r2SCAN+rVV10 run on polar o-phase (Pca21) HfO2 (101) film with 8 layers of metal ions and vacuum on both sides, polar axis [001], Cl-substituted surfaces, 1 O per 36 Å² on each face exchanged for 2 Cl apiece (remark: not checked against measurements; the bare film is only metastable; it may have no barrier to the lower form; only metastable) finished: ionisation energy minus that of the adsorbate-free film (taken from the bulk valence band edge, mean of both sides) = 2.05 eV
one-shot HSE06 on r2SCAN+rVV10 orbitals and geometries run on substrate-free (100) slab of 6 cation planes cut from body-centered tetragonal AlN (space group P42/mnm), indices based on a 5.3 × 5.3 × 3.1 Å unit cell, 2×1 supercell, coverage of 2 HF per 33 Å² on each side (remark: not checked against measurements; sensitive to the arrangement of H) finished: ionisation energy minus that of the adsorbate-free film (taken from the bulk valence band edge, mean of both sides) = 2.31 eV
HSE06 on r2SCAN+rVV10 geometries run on a free-standing (110) film of 6 cation layers cut from tetragonal (P42/nmc) ZrO2, indexed on a 3.6 × 3.6 × 5.2 Å cell, with 2 × (O replaced by NH) on each face per 26 Å² cell (remark: not checked against measurements; the bare film is only metastable; it may have no barrier to the lower form; sensitive to the arrangement of H; only metastable) finished: ionisation energy minus that of the adsorbate-free film (taken from the bulk valence band edge, mean of both sides) = -2.01 eV
HSE06 on r2SCAN+rVV10 geometries run on freestanding (110)-oriented tetragonal Hf0.5Zr0.5O2 (P42/nmc) thin film with a thickness of 6 cation layers, indexed using lattice parameters 3.6, 3.6 and 5.2 Å, alternating planes of hafnium and zirconium, uptake of 1 HF per 26 Å² cell on each face (remark: not checked against measurements; the bare film is only metastable; it may have no barrier to the lower form; sensitive to the arrangement of H; only metastable) finished: ionisation energy minus that of the adsorbate-free film (taken from the bulk valence band edge, mean of both sides) = -0.01 eV
r2SCAN+rVV10 run on freestanding anatase (I41/amd) TiO2 (001) slab with 6 cation layers, 2×2 supercell, 6 HF adsorbed on each surface per 57 Å² cell (remark: not checked against measurements; some molecules are loosely bound and turn easily; sensitive to the arrangement of H) finished: ionisation energy minus that of the adsorbate-free film (taken from the bulk valence band edge, mean of both sides) = 1.01 eV